When ZrCo2Pt (P4/mmm) is calculated with r2SCAN, the EFG asymmetry parameter η at the Co site is 0.27.
When AuFe$_{2}$MnN (P4/mmm, tetragonal) is calculated with r2SCAN, the EFG asymmetry parameter η at the Fe site is 0.64.
We ran r2SCAN on PdIr$_{2}$Mg$_{3}$La$_{3}$ (P$\bar{6}$2m, hexagonal) and found that its EFG asymmetry parameter η at the La site is 0.65.
We ran r2SCAN on BaY3Ir (P21/m) and found that its EFG asymmetry parameter η at the Ba site is 0.43, its V$_{zz}$ at the Ir nucleus is -23.9 ×10²¹ V/m² and its EFG asymmetry parameter η at the Ir site is 0.42.
When Y$_{8}$SeS$_{3}$ (R$\bar{3}$m, rhombohedral) is calculated with r2SCAN+rVV10, the EFG asymmetry parameter η at the Se site is 0.00.
We ran r2SCAN+rVV10 on TlHg$_{2}$Br (Cmcm, orthorhombic) and found that its EFG asymmetry parameter η at the Tl site is 0.14.
We ran r2SCAN+rVV10 on CaAsI (P2$_{1}$/m, monoclinic) and found that its EFG asymmetry parameter η at the Ca site is 0.37.
When Ir$_{2}$Ba$_{3}$LiO$_{9}$ (P6$_{3}$/mmc, hexagonal) is calculated with r2SCAN, the EFG asymmetry parameter η at the Li site is 0.30, the V$_{zz}$ at the Ir nucleus is 14.0 ×10²¹ V/m² and the EFG asymmetry parameter η at the Ir site is 0.26.
We ran r2SCAN on Pt$_{5}$Rh$_{6}$Ta (Cmmm, orthorhombic) and found that its EFG asymmetry parameter η at the Ta site is 0.88.
We ran r2SCAN+rVV10 on PdAu2Bi2Sb2 (C2/m) and found that its EFG asymmetry parameter η at the Sb site is 0.16.
We ran r2SCAN on Hg$_{3}$NaK$_{4}$F$_{12}$ (Im$\bar{3}$m, cubic) and found that its EFG asymmetry parameter η at the Hg site is 0.00, its Hg quadrupolar coupling constant C$_{Q}$ (absolute value) is 93.1 MHz and its highest Hg NQR frequency is 46.6 MHz.
When IrY$_{2}$Ge$_{2}$ (P4/mbm, tetragonal) is calculated with r2SCAN, the EFG asymmetry parameter η at the Y site is 0.83, the V$_{zz}$ at the Ir nucleus is -1.52 ×10²¹ V/m², the EFG asymmetry parameter η at the Ir site is 0.00, the Ir quadrupolar coupling constant C$_{Q}$ (absolute value) is 30.0 MHz and the highest Ir NQR frequency is 15.0 MHz.